cubic ZnBe₃Te₄(210) in P-43m, #215 by DFT-r2SCAN -> surface energy 0.55 J/m²
tetragonal BaSiBr in I-4, #82 by DFT-r2SCAN -> r2SCAN electronic dielectric constant 4.36
rhombohedral Y₃Zr₉Pt₉Au₃Sb₁₆ in R3, #146 by DFT-r2SCAN -> bulk modulus K 118 GPa
cubic Ca₆CBi₂O in Fm-3m, #225 by r2SCAN with the gap of HSE06, with independent particles -> k (film, λ = 365 nm) 2.18, film RI at 365 nm 3.16
monoclinic CuHgF₅ in C2/c, #15 by r2SCAN+U -> largest atom-resolved magnetic moment 1.16 Bohr magnetons, μ0M 0.00 T, energy gain of the FM state over the most stable alternative spin configuration -100 meV per magnetic atom
cubic Zr₆AuIn in F4₁32, #210 by DFT-r2SCAN -> density ρ 8.26 g/cm^3, energy relative to competing phases -8 meV/atom, cohesive energy 5.34 eV/atom, N(EF) 0.79 per eV per atom
Cs3NiO3 in P21/c by r2SCAN+U (remark: the magnetic order is undecided) -> net magnetization 0.43 Bohr magnetons per atom
VMnFe5Co in C2/m by DFT-r2SCAN -> bulk modulus K 161 GPa
orthorhombic RuSi₂ in Cmce, #64 by PBEsol, with the gap widened to HSE06's -> electronic dielectric constant with a scissor shift to the HSE06 band gap 16.8, static relative permittivity εr with the bandgap opened to match HSE06 34.1
hexagonal NiCuSi(10-12) in P6₃/mmc, #194, spin-restricted by DFT-r2SCAN -> electron work function 4.93 eV
tetragonal ClF in I4mm, #107 by r2SCAN+rVV10 -> density ρ 1.96 g/cm^3, energy relative to competing phases 174 meV/atom, cohesive energy 1.48 eV/atom
triclinic PbSe₄ in P1, #1 by r2SCAN+rVV10 -> volume 28.6 Å3/atom